Within ωB97M-V//ωB97X-D3(BJ), gaseous ZnCl2(OMe2) (name: dichloro(dimethyl ether)zinc) is found to have a positive-ion energy change on relaxing from the neutral's geometry of -0.72 eV. TaAs in I41md was studied in PBEsol on rescaled r²SCAN geometries (remark: not checked against measurements), where its bulk Sharvin conductance per unit area in the [010] direction at room temperature equals 0.0405 ×10¹⁵ S/m². the transition state of the gas-phase abstraction Ru(PhEt)(chd) + OH → Ru(cyclo[C(CH2CH2)CHCHCHCHCH])(chd) + H2O (doublet path; PhEt: ethylbenzene, chd: 1,3-cyclohexadiene) was studied in ωB97X-D3(BJ), where its distance between the C and H atoms of the bond being broken equals 1.22 Å, its Mayer bond order of the scissile carbon–hydrogen bond equals 0.68, its forming O–H bond length equals 1.31 Å and its Mayer bond order of the forming O-H bond equals 0.39. a free-standing (101) film of 5 cation layers cut from tetragonal (P42/nmc) Hf0.5Zr0.5O2 (indexed on a 3.6 × 3.6 × 5.2 Å cell, Hf and Zr in alternate planes, with 2 × (O replaced by 2 F) on each face per 45 Å² cell) was studied in PBEsol on r²SCAN+rVV10 geometries (remark: not checked against measurements), where its γ_surf (mean of both faces, relative to the crystal and free HF and H2O at 0 K) equals -0.22 J/m^2, its ΔE vs. bulk m-phase (P21/c) and free HF and H2O at 0 K equals 45.2 meV per cation, its E_rel of the parent crystal (reference: bulk monoclinic P21/c) equals 106.6 meV per cation, its E_sub per substitution of 2 F for one O on the pristine slab, using HF and producing H2O (negative when energetically favoured) equals -2.019 eV and its size of the vacuum-level shift from one face to the other equals 0.02 eV. The O–vacancy complex in tungsten (W) in Pm-3n (the lowest of the inequivalent W sites, vacancies in equilibrium, under 1 bar each of H2O and H2, if no compound forms) was studied in DFT (r2SCAN) (remark: not checked against measurements), where its log₁₀ solubility of O (O/host atomic ratio) at 100 °C equals -55.3, its log₁₀ solubility of O (O/host atomic ratio) at 400 °C equals -31.3 and its log₁₀ solubility of O (O/host atomic ratio) at 800 °C equals -20.0. Within B3LYP-D4/C-PCM with no outer waters, the aqueous [Cd(HO2)(H2O)5]⁺ ion (octahedral, singlet, ligand bound by 1 O, protonated at O; ligand, in any protonation state: peroxide) (remark: a structure keeps a stray imaginary mode) is found to have an oxygen–hydrogen bond length for the most positive hydrogen of 0.971 Å, a zero-point energy of 356.8 kJ mol⁻¹ and a CN of Cd of 6. Within ωB97X-D3(BJ), the addition VOCl3(g) + HCl(g) → V(OH)Cl4(g) is found to have a ΔSr(T = 298 K, P = 1 bar) of -138.0 J/(mol K) and a zero-point energy correction to the reaction enthalpy of 12.5 kJ mol⁻¹. hcp-Ru STGB (10-13)[1-210] with C solute (1 solute atom per 0.67 nm²) was studied in DFT (r2SCAN) (remark: this method missed its lab check), where its solute trapping energy at the most stable trap site relative to an interstitial site in bulk Ru, negative if trapped equals -1.34 eV. the reaction cyclo[CH(O)CH2CH2CHCHCH]* → chd* + O* on Rh(111) (chd: 1,3-cyclohexadiene) was studied in rev-vdW-DF2 (remark: not checked against measurements), where its surface reaction energy ΔE, each adsorbate in its own cell equals -0.48 eV. Within hybrid DFT (HSE06), wurtzite AlN with Mg and Zr substituting for 12.5% and 12.5% of all cations, respectively, and occupying entire [0001] cation columns (Al36Mg6Zr6N48 supercell, cell shape and volume relaxed to zero stress) (remark: this method missed its lab check) is found to have a computed electronic band gap (counting any defect levels) of 4.46 eV. Within r²SCAN+rVV10, MoCl5 adsorbed on a full inhibitor layer of acetylacetone (enol) (bound by Hacac + OH* → C5H7O2* + H2O; 3.3 per nm²), less one molecule per cell, on amorphous HfO2 with 6.7 OH per nm² (1.19 nm² cell) (remark: not checked against measurements; one patch of a glass that a learned potential made) is found to have an adsorption energy for molecular (undissociated) adsorption, negative if favorable of -0.82 eV. A free-standing 0.86 nm diameter [100] nanowire of Pt in Fm-3m (15 atoms per repeat, 300 K, current along the wire) was studied in DFT (PBEsol) (remark: not checked against measurements; another spin state competes; very sensitive to the Fermi level), where its ballistic conductance for a Fermi level shift of -0.2 eV equals 6.15 G₀, its ballistic conductance for a Fermi level shift of -0.1 eV equals 5.70 G₀, its ballistic conductance for a Fermi level shift of +0.1 eV equals 5.54 G₀ and its ballistic conductance for a Fermi level shift of +0.2 eV equals 5.37 G₀. Within HSE06 on r²SCAN geometries, an O atom (bonded to 2 In and 1 Ga; 3.37 Å from the defect) at interstitial H (charge -1; as a hydroxyl; nearest metals Ga at 2.7 Å, In at 2.8 Å, In at 2.8 Å, Zn at 2.9 Å and In at 2.9 Å) in amorphous InGaZnO4 (remark: such values missed their lab check; a learned potential made the glass; it may ionize in a larger cell; metals trap two of the electrons, and in HSE06 such forms are almost never as stable as charge +1) is found to have a ¹⁷O NMR quadrupolar coupling parameter C_Q of 4.67 MHz. the fluorine-on-oxygen substitutional defect in amorphous indium-gallium-zinc oxide (In:Ga:Zn molar ratio of 2:2:1) (O site with d(O–Ga) = 1.86 Å and d(O–In) = 2.09, 2.23 Å in the defect-free cell) was studied in HSE06 (relaxed in HSE06) (remark: a learned potential made the glass; not checked against measurements; one site in one model), where its (+1/-1) CTL below the CBM equals -0.65 eV. the nitrogen dangling bond with two Ga and one Al back-bond neighbors near the interface between Al2O3 and Al0.25Ga0.75N(0001) (in the Al0.25Ga0.75N, 1.3 Å away from interface 2 with Al2O3, nitrogen face (000-1)) was studied in hybrid DFT (HSE06) (remark: one site in one model; this method missed its lab check), where its isotropic N-14 hyperfine coupling constant of the atom with the largest spin density, charge state 0 equals 30.6 MHz. Within ωB97M-V//ωB97X-D3(BJ), the gas-phase dissociative ionization e⁻ + SnCl(OMe) → SnCl⁺ + OCH3 + 2 e⁻ (remark: not checked against measurements) is found to have a minimum energy thermochemically required for the reaction at 0 K of 10.54 eV. Within r²SCAN+rVV10, the reaction Al-O + H2O → Al-OH + H-O of one molecule with one Al-O bond in amorphous Zr2Al2O7 (at one 1.82 Å bond picked as typical, with the attacked Al bonded to 5 O, and the leaving O to 1 Al and 2 Zr at angles of 108° and 136° to the bond) (remark: barely checked against measurements; a learned potential made the glass; other bonds change too; probably about 0.2 eV too low, to judge by coupled cluster on molecules; the search is unsure in glasses with a metal; includes the molecule's move from another atom, where it may react more easily; next to no barrier is left with zero-point energy; the attacked bond doesn't fully break; a higher saddle may lie on the way) is found to have an E_act with respect to the molecule's most favorable state next to the bond of 0.09 eV. wurtzite AlN with 33.3% La on the cation sublattice (fully relaxed Al32La16N48 supercell, one special quasi-random structure) was studied in DFT (PBEsol), where its static relative permittivity εr normal to c at constant strain equals 16.92 and its clamped static relative permittivity along the c axis equals 18.71. LuNiB4 in Pbam (r2SCAN structure, axes c < a < b) was studied in hybrid DFT (HSE06), where its ballistic conductance per unit area across the (001) plane equals 0.561 ×10¹⁵ S/m², its ballistic conductance per unit area across the (100) plane equals 0.401 ×10¹⁵ S/m², its ballistic conductance per unit area across the (010) plane equals 0.281 ×10¹⁵ S/m², its ballistic conductance per unit area across the (110) plane equals 0.377 ×10¹⁵ S/m², its ballistic conductance per unit area across the (101) plane equals 0.525 ×10¹⁵ S/m² and its ballistic conductance per unit area across the (011) plane equals 0.547 ×10¹⁵ S/m². A C atom (bonded to O and Co, and to Ir of the surface) of intact adsorbed CoCp(CO)2 on (2×2)-O_fcc/Ir(111) at θ_O = 0.25 (surface coverage 0.98 nm⁻²) was studied in RPBE ΔSCF on r²SCAN+rVV10 geometries (remark: its lab check passed, but had no case like this; partly dissociated, with a bond stretched by over 18%; at best metastable, as a reacted form is lower; a bond of the surface opens), where its C 1s XPS peak position on a Fermi-referenced binding-energy scale calibrated with one measured line equals 285.59 eV. Within r²SCAN+rVV10, the etch step Cl(g) → Cl (on the site's own Si), with the surface's Si-Si and Si-Si (the named bond) parted (the first reaction of Cl• near the Si-Si back bond of (*Si)2SiCl2; once the site has reacted with 1 Cl2) on Si(111), with one Cl on each top Si atom (1.15 nm² cell) (remark: an adsorbed atom starts beneath the surface; includes the strain of a crowded layer) is found to have a difference in zero-point energy between the transition state and the adsorbed state (TS minus adsorbed) of -0.01 eV. Within DD-PBE0 on HSE06 geometries, N on the Ga site in α-gallium nitride (charge +1, spin 1/2, about C3v symmetry, nucleus: Ga with 4 N at 1.93 to 1.94 Å, 4.9 Å from the atom with the most spin) (remark: rough, as it's sensitive to the k-mesh; the isotropic part lacks core polarization) is found to have an A_iso(⁶⁹Ga) of 7.53 MHz and a b(⁶⁹Ga) (axial hf term, A∥ = a + 2b) of 0.73 MHz. A C atom (bonded to H, 2 C and Y; one of 15 alike) of gaseous tris(cyclopentadienyl)yttrium (YCp3) (single molecule in vacuum) was studied in r²SCAN ΔSCF on r²SCAN+rVV10 geometries (remark: its lab check passed, but lacked some of these elements), where its carbon 1s ionisation energy referred to the vacuum level and calibrated against one measured line equals 289.63 eV, its XPS chemical shift of C 1s vs. C bonded to 4 H in CH4(g) equals -1.21 eV, its C 1s BE shift, initial-state part (reference: C bonded to 4 H in gas-phase CH4) equals 0.48 eV and its electronic relaxation part of the carbon 1s XPS shift, referenced to C attached to 4 H in CH4 vapour equals -1.69 eV. H at an interstitial site in tungsten trioxide (WO3) in P21/c was studied in DFT (r2SCAN), where its minimum H–O interatomic distance in charge state +1 equals 1.00 Å. Within ωB97M-V//ωB97X-D3(BJ), gaseous RuF4 (name: ruthenium tetrafluoride) (remark: not checked against measurements) is found to have a vertical IP of 12.79 eV, a VEA of 4.15 eV, an electron affinity E(optimized neutral) − E(optimized anion) of 4.58 eV and an anion vertical detachment energy of 4.74 eV. Within r²SCAN+rVV10, GeF4 adsorbed on hydroxylated α-cristobalite SiO2(101) with 4.9 single Si–OH groups per nm² (coverage 0.61 per nm², reacted: split into GeOHF3 (with OH from the surface, unbound) and F (on Si), 1 Ge-F bond opened) (remark: this method missed its lab check; other products may be lower) is found to have a reactive adsorption energy E_ads vs. gas-phase adsorbate (more negative = stronger binding) of -0.93 eV. Within PBE0-D3(BJ), the gas-phase reaction AsMe2 → AsMe + Me is found to have a reaction enthalpy for bond cleavage at 298 K of 250.0 kJ mol⁻¹ and a reaction entropy change at 298 K, 1 bar of 142 J/(mol K). Within HSE06//r²SCAN+rVV10, the reaction HCl(g) → HCl(surface, split or whole) on initially bare AlN(10-10), after adsorbing 2.2 HCl per nm² (0.93 nm² cell) (remark: not checked against measurements) is found to have a mean differential reaction energy over the range from zero to this coverage of -3.47 eV and a coverage-averaged reaction energy, 1.1 nm⁻² → this coverage of -3.67 eV. Within r²SCAN+rVV10, Pbcn-phase HfO2 with In and Ta substituting 3.12% and 3.12% of the cations, respectively (fully relaxed Hf30InTaO64 supercell, one special quasi-random structure) is found to have an O effective coordination number of 2.9 and an average first-shell bond length of O of 2.078 Å. Within HSE06 on r²SCAN+rVV10 geometries, an unsupported (110) nanosheet comprising 8 cationic layers of m-ZrO2 (P21/c) (no adsorbates) (remark: this method missed its lab check; the k-mesh can miss a band edge) is found to have an average bulk-referenced IP of the two surfaces of 6.74 eV. Within HSE06 on r²SCAN+rVV10 geometries, polar orthorhombic (Pca21) ZrO2 with Gd on 6.25% of the cation sites and compensating vacancies on 1.56% of the O sites (clamped to the polar phase's (001) plane at +2% biaxial strain, in its own lowest orientation, one quasi-random Zr30Gd2O63 cell) (remark: not checked against measurements) is found to have an energy relative to the polar orthorhombic Pca2_1 film of -14.7 meV per formula unit. the NH3-assisted Si-O hydrolysis step in aqueous etching of SiO2 (modeled by the Si(OH)3-OSi(OH)3 cluster) (associative pathway, 3 additional explicit waters, etchant concentration 1 mol/L) was studied in r²SCAN-D4/SMD//B3LYP-D4 (remark: this method missed its lab check; the change with temperature is unreliable), where its decadic logarithm of the Eyring–Polanyi rate per bond in s⁻¹ at 80 °C with etchant at 1 mol dm⁻³ equals 3.8.